{"compound": "the reaction RhCl(CO)2* → RhCl(CO)* + CO* on Rh(111) precovered with 6.0 O per nm²", "system": "1.01 nm² cell", "method": "rev-vdW-DF2", "remark": "the barrier may be too high, as the path starts above the reactants' lowest state", "length of the breaking Rh-C bond in the transition state [Å]": 2.38, "imaginary frequency of the transition state (magnitude, rigid slab) [cm⁻¹]": 150, "net adsorbate charge at the transition state from Bader analysis [e]": -0.38, "ZPE correction to the forward barrier [eV]": -0.06}